DFT results

Q: What does r2SCAN give for orthorhombic Al₂In₂PAs₂Sb in Cmmm, no. 65 (remark: doubtful: the cell and its end members may not have kept one structure)?
A: The alloy formation enthalpy from the Cmmm parent compounds In₄PAs₂Sb and Al₄PAs₂Sb is 68.95 meV atom⁻¹.